CsIF₆ (cesium hexafluoroiodate(V)) (space group R3̄m, #166) by DFT-r2SCAN => a 5.828 Å, length of lattice vector c 16.17 Å, crystallographic density D_x 3.915 g/cm³, average nearest-neighbour interatomic distance 2.155 Å
RuNb₃ (space group Pm3̄n, #223), -1% uniaxial strain parallel to [111] by DFT-HSE06 => mean density of states in a window of roughly ±0.2 eV centred on E_F 0.554 states/eV per atom, elastic strain energy 0.600 meV/atom, uniaxial tensile stress (negative in compression) -1.108 GPa